Simulation summary

Formula, Space group, System, Functional, Remark, Result
4H-SiC, -, "Y atom occupying a Si lattice site (YSi), 4H polytype, charge 0, spin 1/2, on the quasi-cubic site of Si, about Cs symmetry, nucleus: Si with 4 C at 1.87 to 1.89 Å, 4.46 Å from the atom with the most spin, mean of 2 alike", PBEsol on HSE06 geometries, -, net spin on the atom (in its Voronoi cell) 0.011 electrons
gaseous BClI⁻, -, anion of: chloroiodoboron, ωB97M-V//ωB97X-D3(BJ), -, ground-state spin multiplicity 1
"TiCl4 adsorbed on GaN(0001), with NH2 on three in four of the top Ga atoms and NH3 on the rest", -, "coverage 0.95 per nm², intact", ωB97M-V//r²SCAN+rVV10, not checked against measurements; the slab has an unscreened polarization field, adsorption energy (negative if bound) -0.49 eV
bulk InF3, R-3c, etch reaction InF3(s) + TMEDA(g) → InF3(TMEDA)(g) (TMEDA = tetramethylethylenediamine), HSE06-D3(BJ)//r²SCAN+rVV10, only r2SCAN+rVV10 has a lab check's verdict, overall reaction energy per atom removed 1.02 eV
amorphous HfO2 with 6.7 OH per nm², -, "reaction C5H13O3Si* + H* → C5H14O3Si at a full inhibitor layer of trimethoxy(propyl)silane (bound by Si(nPr)(OMe)3 + H* → SiC5H13O2* + CH4O; 2.5 per nm²), 1.19 nm² cell", transition-state theory on HSE06-D3(BJ)//r²SCAN+rVV10, r2SCAN+rVV10 missed its lab check on layers' densities and losses; a higher saddle may lie on the way; one patch of a glass that a learned potential made; the loss may only thin the layer, "log10 of the net rate per site in s⁻¹, ignoring competing reactions (150 °C) -3.2; log10 of the net rate per site in s⁻¹, ignoring competing reactions (250 °C) 1.6; log10 of the net rate per site in s⁻¹, ignoring competing reactions (350 °C) 4.8; log10 of the net rate per site in s⁻¹, ignoring competing reactions (450 °C) 6.8"
clean Rh(111), -, "C atom (bonded to 3 H and C; 6.5 Å above the adsorbate-free surface's top heavy atom) of intact adsorbed Si(OEt)4, coverage 1.01 per nm²", r²SCAN ΔSCF on r²SCAN+rVV10 geometries, "its lab check passed, but had no case like this; the hole is probably overscreened in this small cell; a charge-transfer final state, so the main line may lie higher", "core-level C 1s binding energy (from the Fermi level, calibrated to one measured line) 286.69 eV"
an O vacancy in amorphous In2O3, -, 180-atom sample no. 7, DFT-HSE06, a learned potential made the glass; not checked against measurements; corrected for the glass's own relaxation, long-range migration barrier from the deepest site (charge +2) 1.56 eV
CH3CCHC(CH3)O* + O* formation from acetylacetonate (acac*) on Al/Ir-terminated IrAl(110), -, acac: acetylacetonate, RPBE//rev-vdW-DF2, not checked against measurements, reaction energy (each species adsorbed separately) -0.28 eV
Ru(OH)(a) → RuO(a) + H(a) on the Ru(10-15) facet, -, -, optB88-vdW//rev-vdW-DF2, this method puts whole depositions too far uphill, reaction energy (each species adsorbed separately) -0.43 eV
the gas-phase dissociative electron attachment e⁻ + Ge(dmamp) → Ge⁻ + dmamp, -, dmamp: 1-dimethylamino-2-methyl-2-propoxo, r²SCAN-D4//ωB97X-D3(BJ), not checked against measurements, thermochemical threshold energy at 0 K 2.64 eV
"surface reaction CH3CH(CH2)NC(CH2)N_ads → CH3C(CH2)NC(CH2)N_ads + H_ads on NiSi(111), Ni/Si termination", -, -, harmonic transition-state theory on RPBE//rev-vdW-DF2, a much lower path may exist, "log10 of the forward rate constant in s⁻¹ (200 °C) 2.2; log10 of the forward rate constant in s⁻¹ (300 °C) 4.2; log10 of the forward rate constant in s⁻¹ (400 °C) 5.6; log10 of the backward rate constant in s⁻¹ (300 °C, per site at unit coverages) 5.3"
amorphous HfO2 film on a monolayer of MoS2, -, O atom (bonded to 4 Hf at 2.09 to 2.43 Å; 2.6 Å from the defect's centre; 3.0 Å into the amorphous HfO2 from the interface) at an O dangling bond (backed by two Hf) (charge -1; 1.2 Å into the amorphous HfO2 from the interface) in a stack, HSE06 ΔSCF on HSE06+D3(BJ) geometries, atoms' shifts narrowly missed their lab check; one small model of the interface, core-level O 1s binding-energy shift (relative to the mean line inside the amorphous HfO2 without the defect) -0.36 eV
Cl in place of one Si atom 0.3 Å below the Si-terminated C49-TiSi2(021) surface, -, "axes a < c < b, Cl relaxes off the site", BEEF-vdW on rescaled rev-vdW-DF2 geometries, the same calculation in rev-vdW-DF2 missed its lab check on pure metals; the real surface would probably be partly covered by its own adatoms, "substitution energy (Cl taken from gaseous HCl minus ½ H2, Si returned to solid Si) -0.84 eV; segregation energy (from the like site 5.1 Å deep, negative if this site is favored) -3.77 eV"
free-standing (111) slab of monoclinic (P21/c) ZrO2 with 5 cation layers, -, with 3 HCl taken up on each face per 49 Å² cell, r²SCAN+rVV10, not checked against measurements, "spacing between cation layers 1 and 2 (counted from the surface, mean of both faces) 2.836 Å; spacing between cation layers 2 and 3 (counted from the surface, mean of both faces) 2.834 Å"
non-crystalline In–Ga–Zn oxide with [In]:[Ga]:[Zn] = 10:1:1, -, "O atom (bonded to 4 In; 2.36 Å from the defect) at an O vacancy holding one H (charge -1; as H on metal; the missing O was bonded to 4 In; nearest metals In at 2.2 Å, In at 2.4 Å, In at 2.5 Å, In at 2.6 Å and In at 2.6 Å)", HSE06 on r²SCAN geometries, "such values missed their lab check; a learned potential made the glass; it may ionize in a larger cell; metals trap two of the electrons, and in HSE06 such forms are almost never as stable as charge +1", quadrupole coupling C_Q of ¹⁷O 2.44 MHz
"stepped Si(001)-(2×1) with rebonded SB steps, H-terminated except at the reaction site", -, "reaction BH3(g) → BH2* + H* (dissociative adsorption) at two neighbouring rebonded atoms at a step's foot (bare Ge and bare Ge), 4.73 nm² cell", r²SCAN+rVV10, -, length of the new B-Ge bond in the product 1.98 Å; length of the new H-Ge bond in the product 1.53 Å